Within r2SCAN molecular dynamics, the recoil ejection of O from the surface of α-cristobalite SiO2(101) with 4.9 Si-H per nm² (kick along the outward normal to the O atom, which has 2 O-Si bonds to the surface and lies 1.34 Å below the highest atom, 1.63 nm² cell at 0 K, one trajectory after a recoil of 12.53 eV) is found to have a maximum attractive force on the departing O atom of 7.25 eV/Å, an oxygen height increase Δh at peak force of 0.98 Å, an ejection angle from the surface normal as the O clears the surface of 52 °, a lateral KE of the ejected O as it comes clear of 0.39 eV, a total kinetic energy of the slab atoms at the moment the O comes clear of 2.08 eV and a Δr_max of the slab atoms as the ejected O comes clear of 0.80 Å.
The recoil ejection of O from the surface of bare wurtzite ZnO(10-10) (kick along the outward normal to the O atom, which has 3 O-Zn bonds to the surface and is outermost, 1.34 nm² cell at 0 K, one trajectory after a recoil of 7.07 eV) was studied in r2SCAN molecular dynamics, where its maximum attractive force on the departing O atom equals 4.47 eV/Å, its oxygen height increase Δh at peak force equals 1.07 Å, its ejection angle from the surface normal as the O clears the surface equals 42 °, its lateral KE of the ejected O as it comes clear equals 0.32 eV, its total kinetic energy of the slab atoms at the moment the O comes clear equals 0.37 eV and its Δr_max of the slab atoms as the ejected O comes clear equals 0.55 Å.
Within r2SCAN molecular dynamics, the recoil ejection of O from the surface of bare α-MoO3(010) (kick along the outward normal to the O atom, which has 1 O-Mo bond to the surface and is outermost, 1.29 nm² cell at 0 K, one trajectory after a recoil of 7.439 eV) is found to have a maximum attractive force on the departing O atom of 7.80 eV/Å, an oxygen height increase Δh at peak force of 0.44 Å, an ejection angle from the surface normal as the O clears the surface of 7 °, a lateral KE of the ejected O as it comes clear of 0.01 eV, a total kinetic energy of the slab atoms at the moment the O comes clear of 0.42 eV and a Δr_max of the slab atoms as the ejected O comes clear of 0.61 Å.
The recoil ejection of O from the surface of fluorinated monoclinic ZrO2(001), with 7.5 bridging F per nm² (kick along the outward normal to the O atom, which has 2 O-Zr bonds to the surface and lies 0.22 Å below the highest atom, 1.07 nm² cell at 0 K, one trajectory after a recoil of 10.43 eV) was studied in r2SCAN molecular dynamics, where its maximum attractive force on the departing O atom equals 6.38 eV/Å, its oxygen height increase Δh at peak force equals 0.80 Å, its ejection angle from the surface normal as the O clears the surface equals 21 °, its lateral KE of the ejected O as it comes clear equals 0.12 eV, its total kinetic energy of the slab atoms at the moment the O comes clear equals 0.28 eV and its Δr_max of the slab atoms as the ejected O comes clear equals 0.23 Å.
Within r2SCAN molecular dynamics, the recoil ejection of O from the surface of monolayer of MoS2, then modified (added O: 0.7 per nm²) (kick along the outward normal to the O atom, which has 1 O-S bond to the surface and is outermost, 1.40 nm² cell at 0 K, one trajectory after a recoil of 4.231 eV) is found to have a maximum attractive force on the departing O atom of 5.99 eV/Å, an oxygen height increase Δh at peak force of 0.35 Å, an ejection angle from the surface normal as the O clears the surface of 0 °, a lateral KE of the ejected O as it comes clear of 0.00 eV, a total kinetic energy of the slab atoms at the moment the O comes clear of 0.32 eV and a Δr_max of the slab atoms as the ejected O comes clear of 0.15 Å.